Simulation summary

Formula  Symmetry  Method  Remark  Heat of formation [eV atom⁻¹]  expt.
cubic RhPtSi  F-43m, cubic  revTPSS  -  -0.8  -
tetragonal WNi6Sn  P4/mmm, tetragonal  r2SCAN meta-GGA  -  -0.1  -
cubic Ca6SnS8  Fm-3m, cubic  DFT-LDA  -  -2.0  -
tetragonal Ti3NbCN3  P4/mmm, tetragonal  mBEEF  -  -1.5  -
orthorhombic Hg3BeSe2Te2  Pmm2, orthorhombic  DFT-LDA  doubtful: it includes the strain energy of another functional's geometry  -0.2  -
hexagonal Ta2WNbP4  P-6m2, hexagonal  rSCAN  doubtful: it includes the strain energy of another functional's geometry  -0.9  -
zinc-blende aluminium arsenide  -  PBEsol+D3(BJ)  doubtful: it includes the strain energy of another functional's geometry  -0.4  formation enthalpy = -116.3 kJ/mol (298.15 K)
monoclinic SrCu2GeS2Se2  C2, monoclinic  r2SCAN meta-GGA  -  -0.9  -